Sc5SbAs4 in Immm by SCAN → density of states within about 0.2 eV of the Fermi level 0.130 states/eV per atom
tetragonal YGe2NbO8 in I-4m2 by DD-RSH-CAM → calculated smallest direct gap 6.101 eV
monoclinic AgHg2GaSe3S in Cm by evGW@r2SCAN → calculated smallest direct gap 0.484 eV
rhombohedral LiCa2AgBr6 in R3 by HSE06 → calculated band gap 4.60 eV
InAl3Sb2As2 in Cm, -1.6% biaxial strain in the (010) plane by PET-MAD-S 1.6+D3(BJ) (machine-learned potential) → volume 26.4 Å³ per atom
rhombohedral GaAl2B2Sb5 in R3m, -1.5% [0001] uniaxial strain by PBEsol → lowest optical phonon at the zone centre (negative if imaginary) 34.37 cm⁻¹
rhombohedral RuAlCl6 in R-3m, +2% [0001] uniaxial strain by optPBE-vdW (remark: not the ground state) → magnetic moment 0.00 μB per atom
KLa2NbO6 in C2/m, +1% biaxial strain in the (001) plane by r²SCAN → volume 16.0 Å³ per atom
hexagonal RbSe in P-6m2 by PET-MAD-S 1.6 (machine-learned potential) → volume 38.8 Å³ per atom
monoclinic MgThI4Br2 in C2/m by r2SCAN+D3(BJ) → formation energy -1.72 eV per atom
TiZn5Sb in P4/mmm by HSE06 (remark: without LO-TO splitting) → highest zone-center phonon 254 cm⁻¹
monoclinic Ag2Tl2S3Se in C2 by PET-MAD-S 1.6 (machine-learned potential) → volume 26.4 Å³ per atom
Zr3CN2 in Cm by PET-OMAD-S (machine-learned potential) → lowest optical phonon at the zone centre (negative if imaginary) 150.1 cm⁻¹
FrCu3S2 in P-3m1 by PBEsol → electron effective mass 0.44 electron masses
ZrTaNb2N4 in P3m1 by PBEsol → elastic constant C33 651.7 GPa, elastic constant C44 181.7 GPa, Poisson's ratio (Hill average) 0.244, longitudinal speed of sound in a polycrystal 7.717 km/s, transverse speed of sound in a polycrystal 4.491 km/s, elastic Debye temperature 672.7 K
tetragonal Ge3Si5 in P-4m2, (110) biaxial strain, ε = +3.6% by r²SCAN → calculated smallest direct gap 0.770 eV
orthorhombic Ga2Al4N3As3 in Pmm2 by LDA → formation energy -0.68 eV per atom
orthorhombic In3AlP2Sb2 in Cmm2 by r²SCAN → volume 28.7 Å³ per atom
TlHF2 in R-3m, +1% uniaxial strain along [0001] by vdW-DF3-opt2 → calculated smallest direct gap 4.225 eV
orthorhombic YGeBi in Cmcm by r²SCAN → volume 25.7 Å³ per atom
hexagonal Rb2AgAuTe2 in P-6m2 by LAK → calculated band gap 0.00 eV
triclinic In2Ga4NP4As in P1 by r2SCAN+D3(BJ)+SOC → volume 20.2 Å³ per atom
orthorhombic InAlPAs in Pmm2, (001) biaxial strain, ε = +3% by r²SCAN (remark: without LO-TO splitting) → highest zone-center phonon 379 cm⁻¹
Sr2SiF8 in C2/m, +3% uniaxial strain along [001] by TM → volume 14.2 Å³ per atom
trigonal HfV2S3Se3 in P3m1 by r2SCAN+D3(BJ) → density of states within about 0.2 eV of the Fermi level 0.389 states/eV per atom, spin polarisation near the Fermi level 81.13 %, largest spin moment on one atom 1.306 μB
tetragonal ScNb2Si in P4/mmm, cell parameters taken from ScNb2Al by BEEF-vdW (remark: doubtful) → mean Fermi velocity 2.776 10⁵ m/s
orthorhombic Cr4N in Cmmm, at a pressure of 2.5 GPa by PBEsol → volume 10.1 Å³ per atom
cubic ZrMoV4 in F-43m by PET-OMat-S (machine-learned potential) → longitudinal speed of sound in a polycrystal 5.191 km/s, transverse speed of sound in a polycrystal 1.967 km/s, elastic Debye temperature 266.9 K
tetragonal GdCuMnGe2 in I-4m2 by HSE06 → lowest optical phonon at the zone centre (negative if imaginary) 87.58 cm⁻¹
trigonal Zr6N2O in P-31m by r²SCAN → resistivity from phonons at 300 K (in the basal plane) 93.64 μΩ cm, resistivity from phonons at 300 K (along c) 52.98 μΩ cm, electron-phonon coupling constant λ 0.710, electrons' mean free path at 300 K 2.458 nm
orthorhombic Sc2NiAl in Pmm2 by PBEsol → lowest optical phonon at the zone centre (negative if imaginary) 87.06 cm⁻¹
hexagonal CdTi5 in P-6m2, at a pressure of 10 GPa by PBEsol → density of states within about 0.2 eV of the Fermi level 0.904 states/eV per atom